Computed values

Calculations on a Ga dangling bond with three N back-bonds and added OH near the Si3N4 interface on the polar faces of Al0.25Ga0.75N (in Al0.25Ga0.75N, 0.6 Å from the metal-polar Al0.25Ga0.75N(0001)/Si3N4 interface (no. 1)) with r2SCAN meta-GGA (remark: one site in one model; a metastable level in HSE06; the glass itself may hold the carrier; a lower structure may be missing; the passivant also bonds to other atoms; the carrier is trapped on other atoms nearby; its depth differs with its charge; the same calculation in HSE06 missed its lab check) yield a +1/0 trap level above the Al0.25Ga0.75N valence band edge of 0.39 eV. With HSE06 hybrid DFT, we obtain for the nitrogen vacancy with an added hydrogen atom near the interface of Al2O3 deposited on Al0.25Ga0.75N(0001) (in the Al0.25Ga0.75N, 1.5 Å away from interface 1 with Al2O3, gallium face (0001)) (remark: one site in one model; the passivant doesn't stay bonded at the defect; includes a wider rearrangement of the stack; its depth differs with its charge; this method missed its lab check) a +4/+2 trap level above the Al0.25Ga0.75N valence band edge of 2.12 eV and a +2/0 trap level above the Al0.25Ga0.75N valence band edge of 2.62 eV. With HISS, we obtain for an O vacancy in the near-interface region of SiO2 on polar-face Al0.25Ga0.75N (N-face (000-1) Al0.25Ga0.75N/a-SiO2 interface 2, site 1.4 Å into the SiO2, bonded to 2 Si) (remark: one site in one model; not converged with the cell's size; the same calculation in HSE06 missed its lab check) a +2/0 trap level above the Al0.25Ga0.75N valence band edge of 2.34 eV.